According to RPBE, Pd3PtGeSi3 [Pm] (remark: doubtful: it includes the strain energy of another functional's geometry) has a ΔE_mix vs. Pm Pt₄GeSi₃ and Pm Pd₄GeSi₃ of -7.041 meV per atom.